DFT results

| Compound | Symmetry | Functional | Result |
|---|---|---|---|
| tetragonal TcK2BrCl5 | I4mm | r2SCAN+rVV10 | electron mass (in the ab plane) 1.4 m_e |
| trigonal SnBiAcO6 | P-31c | r²SCAN | electron density of states mass 0.48 m_e; effective density of conduction states at 300 K 8.4e+18 per cm³; distance to the next conduction band 0.58 eV; hole mass 2.7 m_e; hole density of states mass 9.3 m_e; effective density of valence states at 300 K 7.1e+20 per cm³ |